Computed values

| Crystal | Space group | System | Theory | Result |
|---|---|---|---|---|
| Pb<sub>3</sub>C<sub>2</sub>Ge | P3m1 | (11-20) surface plane, 5.9 Å film | r2SCAN | mean nearest-neighbour distance 2.179 angstrom; slab thickness between the outermost nuclei 5.548 angstrom; shortest nearest-neighbor distance 1.271 angstrom |
| iron monosilicide | - | film, in (10-10) orientation,, about 7 Å thick | PBE | total magnetic moment per atom 0.49 μB per atom |